Calculated properties

Q: What does r2SCAN+rVV10 give for hydroxylated wurtzite ZnO(0001) with 5.6 bridging OH per nm², after adsorbing 7.4 HCl per nm² (1.08 nm² cell) (remark: a rebuilt layer, which a real surface needn't reach; the polar slab has an unscreened field)?
A: The mean net atomic charge (Bader) before modification, surface O that gains 1 added H neighbours is -1.28 e, the avg. Bader partial charge, surface O carrying 1 added H, after modification is -1.24 e, the initial mean bond distance to back-bonded Zn neighbors, intact bonds, for surface O that takes up 1 added H is 1.966 Å and the average backbond length to Zn after the modification for surface O bound to 1 of the added H (intact backbonds only) is 2.053 Å.

Q: What does transition-state theory on RPBE//r2SCAN+rVV10 give for the reaction O-WF5* + H2O → O-WF4(OH)* + HF (co-reactant's ligand exchange; following O-H* + WF6 → O-WF5* + HF; the grafted W is bonded to one O of the surface) on α-cristobalite SiO2(101) terminated by 4.9 non-geminal single silanol groups per nm² (1.63 nm² cell) (remark: r2SCAN+rVV10 missed its lab check on barriers)?
A: The log₁₀ of the first-order rate constant for reaction from the adsorbed state, in s⁻¹, at 300 °C is 0.1 and the log₁₀ of the first-order rate constant for reaction from the adsorbed state, in s⁻¹, at 400 °C is 1.6.